gas-phase dissociation TeMe(NEt2)⁺ → Te(NEt2)⁺ + CH3 / ωB97M-V//ωB97X-D3(BJ) (remark: not checked against measurements; a ground state's spin is unsure; spin-contaminated; the ion is at best metastable) / dissociation energy at 0 K: 2.40 eV
H interstitial near the interfaces of a HfO2/SiO2/Si(001) gate stack, 2.0 Å into the amorphous HfO2 from interface 3, the second interface of SiO2 with HfO2, bonded to 1 O at charge +1, bonded to 2 Hf at charge -1, Fermi level at the VBM of Si, against H2 molecules / HISS (remark: one site in one model; its depth differs with its charge; not checked against measurements) / defect formation energy E_f for q = -1: 0.95 eV
zinc blende GaAs, Ga–Ga defect pair (Ga_As–Ga_As), charge 0, spin 1, about Cs symmetry, nucleus: Ga with 3 As at 2.44 to 2.52 Å and 1 Ga at 2.56 Å, 2.56 Å from the atom with the most spin, mean of 2 alike / PBEsol on HSE06 geometries (remark: the ground state is unsure; not a gapped ground state in this method; the isotropic part lacks core polarization) / gallium-69 contact hyperfine constant: 21.6 MHz / ⁶⁹Ga anisotropic hyperfine parameter b (A∥ = a + 2b): 3.34 MHz
single interstitial Co atom in a-La2Hf2O7, Fermi energy at midgap / DD-PBE0 on r2SCAN geometries (remark: not checked against measurements; a learned potential made the glass) / preferred charge state: 2 e
monoclinic ZrO2, C at the O position (C_O), 3-coordinate O site, mean O–Zr bond length 2.09 Å, spin-only moments 1 μB (charge +1) and 0 μB (charge 0), charge 0 in a higher-lying local minimum / r2SCAN + one-dimensional multiphonon theory with HSE06 coupling (remark: one charge is never the lowest (negative U); other routes probably dominate; depends on where the coupling is taken; such values missed their lab check badly, and real capture can be far faster) / σn(T = 300 K) for direct multiphonon capture of an electron at a defect of charge +1: 2.8e-16 cm²
In2O3 (amorphous), O atom (bonded to 4 In at 2.12 to 2.23 Å) (the higher in coupling of 2 such), undefected host, quenched structure no. 7 / HSE06 on r2SCAN geometries (remark: such values missed their lab check; a learned potential made the glass) / electric quadrupole coupling constant C_Q of the O-17 nucleus: 2.25 MHz
GaN [P63mc], (10-10) cleavage with In replacing Ga atoms at the fracture plane, hexagonal wurtzite, indium sheet concentration 1.51 atoms per nm² or 1 for every 4 primitive 2D cells, uncharged cell, split between atomic planes spaced 1.84 Å, each surface exposing both Ga and N / r2SCAN+rVV10 on r2SCAN geometries (remark: not checked against measurements) / change in unrelaxed cleavage energy per In atom with respect to the pristine crystal: -0.51 eV / critical stress σc for rigid cleavage, estimated at the r²SCAN peak-stress opening: 37.7 GPa / relative shift of the maximum traction from the pure-crystal value, estimated at the opening of maximum traction in r2SCAN: -2.2 %
amorphous In-Zn oxide (In:Zn = 5:1), O atom (neighbours In at 2.06 Å (which has 6 O), In at 2.07 Å (5 O), In at 2.13 Å (5 O)), defect-free, quenched sample 6, 1 eV broadening, energy scale calibrated to ZnO's measured peak / LAK with a full core hole on r2SCAN geometries (remark: not checked against measurements; a learned potential made the glass) / peak absorption cross section at the oxygen K edge (1st peak out of 3): 0.87 Mb / σ_abs at O K-edge peak 2 of 3: 0.73 Mb / O K-edge absorption cross section at the 3rd of 3 peaks: 0.65 Mb